DFT results

| formula | space group | system | method | remark | result |
|---|---|---|---|---|---|
| isolated system of one neutral neon atom and one neutral lead atom | - | energetically most favorable electronic state identified | scalar-relativistic r2SCAN | - | energy of the next electron configuration found above the lowest (0.25 Å apart) 0.39 eV; energy of the next electron configuration found above the lowest (0.3 Å apart) 0.42 eV; energy of the next electron configuration found above the lowest (0.35 Å apart) 0.18 eV; energy of the next electron configuration found above the lowest (0.4 Å apart) 0.06 eV; energy of the next electron configuration found above the lowest (0.45 Å apart) 0.80 eV; energy of the next electron configuration found above the lowest (0.5 Å apart) 0.92 eV |
| amorphous In-Ga-Zn-O (In:Ga:Zn = 4:1:1) | - | O atom (bonded to 3 In and 1 Ga at 1.89 to 2.40 Å), undefected host, quenched structure no. 4 | LAK on r2SCAN geometries | such values missed their lab check; a learned potential made the glass | quadrupole coupling C_Q of ¹⁷O -1.72 MHz |
| O interstitial in amorphous In-Ga-Zn-O (In:Ga:Zn = 2:3:1) | - | at a site where it rests at charge 0 as a peroxide ion, with O bonded to Ga at 1.94 Å, In at 2.25 Å, Ga at 2.29 Å, and O bonded to In at 2.21 Å, In at 2.35 Å, Fermi level at the conduction band minimum, against ½O2 | hybrid DFT (HSE06) | a learned potential made the glass; not checked against measurements, and a related check on crystals missed; one site in one model | formation energy (charge 0) 1.15 eV; formation energy (charge -2) -0.95 eV |
| the reaction AlH(CH3)2* → AlH(CH3)* + CH3* on Al/Ni-terminated NiAl(110) precovered with 8.5 CO per nm² | - | 0.94 nm² cell | harmonic transition-state theory on r2SCAN+rVV10//rev-vdW-DF2 | the same calculation in rev-vdW-DF2 missed its lab check on clean surfaces' barriers | log10 of the forward rate constant in s⁻¹ (200 °C) 6.6; log10 of the forward rate constant in s⁻¹ (300 °C) 7.7; log10 of the forward rate constant in s⁻¹ (400 °C) 8.4 |
| amorphous Ga-Zn mixed oxide with a molar Ga-to-Zn ratio of 2:1 | - | O atom (neighbours Ga at 1.80 Å (which has 4 O), Zn at 1.92 Å (4 O), Zn at 1.97 Å (5 O); H at 2.25 Å; 2.24 Å from the defect) at an O vacancy holding two H (charge +1; as two H on metals; the missing O was bonded to 2 Ga and 2 Zn; nearest metals Ga at 2.2 Å, Zn at 2.4 Å, Ga at 2.4 Å, Zn at 2.6 Å and Ga at 3.6 Å) | DFT (r2SCAN) | a learned potential made the glass; this form is never the stable one in HSE06 | net s spin on the atom (in its PAW sphere) 0.005 electrons; net p spin on the atom (in its PAW sphere) 0.097 electrons |
| polar orthorhombic ZrO2 (space group Pca2_1) with 6.25% of the cations replaced by Nb and 3.12% of the anions replaced by N | - | zero stress, one Zr30Nb2O62N2 special quasirandom structure (SQS) | DFT-LDA | not checked against measurements | mean optical permittivity 5.74 |
| 2H-WSe2 | #194 | H_i, 2H polytype, at the measured lattice, charge +1, D3h symmetry, atom: the defect's H, with 3 W as neighbours | DFT (r2SCAN) | - | single-atom (Einstein) wavenumber (stiffest axis, with all other atoms held) 1352 cm-1; single-atom (Einstein) wavenumber (middle axis, with all other atoms held) 1347 cm-1; single-atom (Einstein) wavenumber (softest axis, with all other atoms held) 788 cm-1 |
| hydroxylated m-HfO2(-111) slab with 2.3 singly coordinated and 2.3 bridge-bonded OH groups per nm² of surface | - | surface Hf atom (bonded to 6 O, and to O of the adsorbate; 1.8 Å below the adsorbate-free surface's top heavy atom; one of 2 alike) beside reacted acetylacetone (enol) (split into C5H7O2 (on Hf) and H (on O)), adsorbate coverage of 0.76 per nm² | r2SCAN on r2SCAN+rVV10 geometries | other products may be lower | Bader charge of Hf (ground state) 2.67 e; Bader charge of Hf (with the core hole, counting its charge) 2.82 e |